PBE predicts that the NaFeAs (100) surface (P4/nmm, #129) (t_film = 9.8 Å) (remark: doubtful) has a density of states N(E) averaged over approximately EF ± 0.2 eV of 0.908 states/eV per atom. PBEsol gives the HfZrNiP (010) surface (P21/m, #11) (t_film = 5.4 Å) a density of states N(E) averaged over approximately EF ± 0.2 eV of 1.178 states/eV per atom. LDA gives C49 TiSi2 a density of states N(E) averaged over approximately EF ± 0.2 eV of 0.258 states/eV per atom. r²SCAN predicts that BaSn3 (P63/mmc) has a density of states N(E) averaged over approximately EF ± 0.2 eV of 0.378 states/eV per atom. PBEsol predicts that the D022 NbAl3 (100) surface (I4/mmm, #139) (t_film = 5.7 Å) has a density of states N(E) averaged over approximately EF ± 0.2 eV of 0.683 states/eV per atom. LDA gives the TiNbN2 (001) surface (I41/amd, #141) (t_film = 8.7 Å) a density of states N(E) averaged over approximately EF ± 0.2 eV of 0.504 states/eV per atom. optB88-vdW predicts that the TiTa (010) surface (Cmmm, #65) (t_film = 13.7 Å) has a density of states N(E) averaged over approximately EF ± 0.2 eV of 1.740 states/eV per atom. LDA predicts that the TiVCo2Si2 (100) surface (Pmn21, #31) (t_film = 5.4 Å) has a density of states N(E) averaged over approximately EF ± 0.2 eV of 1.151 states/eV per atom. PBE+D3(BJ) predicts that an isolated sheet of ZrSeTe (P3m1, #156) (2-layer slab) has a density of states N(E) averaged over approximately EF ± 0.2 eV of 0.253 states/eV per atom. r²SCAN gives a slab model of the (11-20) surface of ScB2 (approximately 11 Å thick) a density of states N(E) averaged over approximately EF ± 0.2 eV of 0.340 states/eV per atom. LDA gives WMoSi4 (Cmmm, #65) (remark: doubtful) a density of states N(E) averaged over approximately EF ± 0.2 eV of 0.090 states/eV per atom. PBEsol predicts that the CoB (100) surface (Pnma, #62) (t_film = 10.2 Å) (remark: doubtful) has a density of states N(E) averaged over approximately EF ± 0.2 eV of 0.573 states/eV per atom. PBEsol gives the (100) surface of Ag2InN2I (I-4m2) (8.5 Å film) a density of states N(E) averaged over approximately EF ± 0.2 eV of 0.452 states/eV per atom. r2SCAN+rVV10 predicts that a sheet of ZrSnS2Se2 (P2/m) (3 layers) (remark: doubtful) has a density of states N(E) averaged over approximately EF ± 0.2 eV of 0.080 states/eV per atom. PBE gives the alpha-Ti (11-20) surface (P63/mmc, #194) (t_film = 10.3 Å) (remark: doubtful) a density of states N(E) averaged over approximately EF ± 0.2 eV of 1.169 states/eV per atom. PBE predicts that the β-tin-type InSb (100) surface (I-4m2, #119) (t_film = 11.6 Å) has a density of states N(E) averaged over approximately EF ± 0.2 eV of 0.434 states/eV per atom.